Q: What does r2SCAN+SOC give for a neutral In-on-Sb antisite (next to 4 In) in InGaPSb (Pmm2) (32-atom cell, from the pure elements) (remark: doubtful: it includes the strain energy of another functional's geometry)?
A: The formation enthalpy is 0.96 eV.

Q: What does HSE give for a neutral Al-on-In antisite (site 4 of 4) in In4GaAl2As7 (R3m) (42-atom cell, from the pure elements) (remark: doubtful: it includes the strain energy of another functional's geometry)?
A: The formation enthalpy is -0.62 eV.